Calculated properties

PBEsol predicts that Cs$_{2}$BiSbTe$_{4}$ (C2/m) has a formation energy of -0.57 eV per atom.

SevenNet-0 (machine-learned potential) gives vacancy-ordered double perovskite Rb2SnCl6 (Fm-3m) a formation energy of -1.58 eV per atom. As measured, it has a formation enthalpy of -1529 kJ/mol (single crystal, 298 K).

LDA gives B2AlAsSb2 (P3m1) a formation energy of 0.14 eV per atom.

PBEsol predicts that a sheet of scandium chloride has a formation energy of -2.18 eV per atom.